| Compound | Space group | Case | Theory | Remark | Result | experiment |
|---|---|---|---|---|---|---|
| Pb₂ZnS₃ (lead zinc sulfide) | P3̄m1, No. 164 | - | DFT (LDA) | - | formation energy -0.6 eV/atom | - |
| willemite-II silicon nitride | I4̄3d, No. 220 | - | DFT-PBE | - | bulk modulus 252 GPa | Si3N4 (β, P63/m): bulk modulus 236 GPa |
| PdAuSn₄Sb₄ (palladium gold tin antimonide) | C222, No. 21 | [010] axis strained uniaxially by +2.4% | DFT-PBEsol | doubtful | density of states within about 0.2 eV of the Fermi level 0.511 states/eV per atom; energy relative to the unstrained cell 3.211 meV/atom | - |
| CuCr2S4 | C2/m | - | DFT (LDA) | not the ground state | magnetic moment 0.3 μB/atom | CuCr2S4 (spinel, Fd-3m): saturation moment per atom 0.657 μB (4.5 K) |